First-principles data

With r²SCAN+rVV10, we obtain for the reaction O-H* + HfCp(NMe2)3 → O-Hf(C5H5)(NMe2)2* + HNMe2 (first ligand exchange) on a-HfO2 slab with a surface OH concentration of 6.7 per nm² (simulation box cross-sectional area: 1.19 nm2) (remark: this method missed its lab check on barriers; no saddle was found; one patch of a glass that a learned potential made; the barrier from the intact adsorbed state is unknown) an activation barrier from the start of the path of 0.00 eV and an overall E_a (max. rise from any state to a later state, incl. desorption) of 0.69 eV.
With r²SCAN+rVV10, we obtain for the band of the Si-O stretch of OH bonded to Si (one mode per cell) at the reacting site after the step O-H* + Hf(NEt2)4 → O-Hf(NEt2)3* + HNEt2 on OH-terminated α-cristobalite SiO2(101) with 4.9 single Si-OH groups per nm² (computational cell 1.6 nm² in area) (remark: the product may have lower forms) a bond length averaged over the stretching bonds of 1.608 Å and a Cartesian force constant of the bonded pair projected onto the bond axis of 28.5 eV/Å².